Computed values

1. cyclic fragment cyclo[C(CH3)(SiI3)CHCHCHCH] on the Si-terminated PtSi(011) slab (cell axes b < a < c): optB88-vdW//rev-vdW-DF2 (remark: the same calculation in rev-vdW-DF2 missed its lab check on binding energies) harmonic free energy of adsorption at 10 Pa (200 °C) -0.30 eV, harmonic free energy of adsorption at 10 Pa (300 °C) 0.03 eV, harmonic free energy of adsorption at 10 Pa (400 °C) 0.36 eV
2. adsorbed CH3NH2 on Ru(0001): optB88-vdW//rev-vdW-DF2 (remark: the same calculation in rev-vdW-DF2 missed its lab check on binding energies) harmonic free energy of adsorption at 10 Pa (200 °C) -0.13 eV, harmonic free energy of adsorption at 10 Pa (300 °C) 0.12 eV, harmonic free energy of adsorption at 10 Pa (400 °C) 0.36 eV